Simulation summary

clinosafflorite (CoAs2), +1% uniaxial strain along [010], other dimensions held by HSE => computed band gap 0.27 eV; vs experiment: unstrained CoAs2 (P21/c): band gap = 0.35 eV (thermal gap, approximate)
ordered CaGa1.5Al0.5 (Cm) by LDA => computed band gap 0.00 eV